Simulation summary

| formula | space group | system | method | remark | result | experimental value |
|---|---|---|---|---|---|---|
| Al2 As1 Ga2 N3 | #156 | +2% equibiaxial strain in (0001) | DFT-LDA | - | DOS near E_F (about ±0.2 eV) 0.095 states/eV per atom | - |
| M'-yttrium orthotantalate | #13 | -1% equibiaxial strain in (010) | r²SCAN | without LO-TO splitting | highest Γ-point phonon frequency 825 1/cm | unstrained YTaO4 (M' (modified monoclinic), P2/c): highest zone-centre phonon 818 cm⁻¹ (powder, Raman-active modes only, Raman spectroscopy) |
| H2 O6 P2 Zr1 | #164 | - | r²SCAN | - | calculated band gap 4.97 eV | - |
| Bi1 Ca2 O6 Sb1 | #146 | - | SevenNet-0 (machine-learned potential) | - | K_0 110 GPa | - |
| I2 Se1 Sn3 Te1 | #8 | - | DFT-LDA | - | K_0 24 GPa | - |
| Al3 Cu1 Ir1 Ni1 | #99 | - | PET-OMat-S (machine-learned potential) | - | K_0 160 GPa | - |
| Ag1 Ir1 La2 | #160 | - | vdW-DF | - | formation energy per atom -0.58 eV/atom | - |
| titanium(IV) selenide | #186 | -1.6% equibiaxial strain in (0001) | HSE06+D3(BJ) | - | lowest ω_opt(Γ) (< 0 if imaginary) 30.62 1/cm | - |